Computed values

- NbRuO4 [Cmmm, No. 65], constrained to the NbGeO4 lattice: LAK N(E) within ~0.2 eV of E_F 0.318 states/eV per atom, spin polarization P close to the Fermi level -66.06 %, largest atomic spin magnetic moment 0.974 Bohr magnetons
- BaCuMnS3 [P21/m]: PBEsol density 4.905 g/cc, average nearest-neighbor distance ⟨d_NN⟩ 2.435 Å, lattice parameter a 7.713 Å, cell length b 3.834 Å, c 8.579 Å, conventional-cell β 110.1 deg
- Fe2Pt3Cu2 [C2/m, No. 12]: optPBE-vdW (remark: doubtful: it includes the strain energy of another functional's geometry) E_form -0.1 eV/atom
- CoPt4Ni8 [C2/m, No. 12]: MACE-MPA-0 (machine-learned potential) (remark: without LO-TO splitting) highest phonon wavenumber at q = 0 (without LO–TO splitting) 227 cm⁻¹
- EuSrTi2O6 [I-42m, No. 121]: PBEsol lattice parameter a 5.456 Å, c 7.842 Å, density 6.136 g/cc, average nearest-neighbor distance ⟨d_NN⟩ 2.073 Å, smallest first-neighbour distance of europium 2.506 Å, maximum distance from Eu to its first-shell neighbors 3.009 Å
- TiCoSi [Pnma, No. 62]: r²SCAN volume 13 Å^3/atom
- gamma-TiAl, -1% axial strain in the [001] direction: PBEsol volume 16 Å^3/atom
- CeFeC2 [Cc, No. 9]: TASK (remark: doubtful: the gap is so narrow that the bands may be crossed or inverted) calculated E_gap 0.1 eV
- C28H14F2N4 [P-1, No. 2]: LDA (remark: doubtful: the gap is so narrow that the bands may be inverted) CBM effective mass 1.21 m₀
- SrAgIn [P-62m]: r²SCAN lattice parameter a 7.955 Å, c 4.463 Å, density 6.321 g/cc, average nearest-neighbor distance ⟨d_NN⟩ 3.085 Å
- C7H8S [P21, No. 4], +3.6% isotropic strain within the (010) plane: HSE06+D3(BJ) calculated E_g (direct) 4.697 eV, harmonic mean of the directional hole effective masses 5.737 m₀
- Ba3Sr2CaPd3Ag3 [C2, No. 5], -1% isotropic strain within the (100) plane: HSE06 volume 31 Å^3/atom
- Pt2Al3 [P-3m1, No. 164], +2% axial strain in the [11-20] direction: EAM (force field) (remark: doubtful: it relaxed to a cell whose proportions differ from the given one's by over 8%) volume 16 Å^3/atom
- BaAgAlGa2 [Imm2, No. 44], constrained to the BaAgInGa2 lattice: PBEsol N(E) within ~0.2 eV of E_F 0.430 states/eV per atom
- SnCdSSe [Pmmn, No. 59]: PET-OMat-S (machine-learned potential) volume 24 Å^3/atom
- W4Ru2CoCu [Amm2, No. 38], +2% axial strain in the [001] direction: MGGAC calculated E_gap 0.0 eV
- SnPb5Se5Te [P2/m], at 3 GPa: HSE06 (remark: doubtful: the gap is so narrow that the bands may be crossed or inverted) calculated E_g (direct) 0.129 eV
- Ru3NiGa4 [R-3m, No. 166]: SevenNet-l3i5 (machine-learned potential) E_form -0.4 eV/atom
- B2 NiTi [Pm-3m], at 4 GPa: r²SCAN N(E) within ~0.2 eV of E_F 1.236 states/eV per atom, mean Fermi speed 3.685 10⁵ m/s
- FeCo4Pt [P6/mmm, No. 191], [0001], [11-20] shear strain component = +3%: r²SCAN (remark: doubtful: the average over energy may be far from the value at the Fermi level itself, and can even change the other way) N(E) within ~0.2 eV of E_F 0.729 states/eV per atom
- Mg4La4Al3CdIn4 [P-43m, No. 215]: HSE06 volume 25 Å^3/atom
- Zr4CrMn3 [P4/mmm, No. 123]: PET-OMat-S (machine-learned potential) volume 17 Å^3/atom
- InAl3STe5 [Cm, No. 8], 4.5 GPa: HSE06 (remark: doubtful) CBM effective mass 0.24 m₀
- CsAcTe2 [P63/mmc, No. 194]: r²SCAN C13 15.35 GPa, C33 39.29 GPa, C44 14.39 GPa, Hill-averaged Poisson ratio 0.268, longitudinal sound velocity v_l (polycrystalline) 2.766 km/s, transverse elastic wave velocity in the polycrystal 1.558 km/s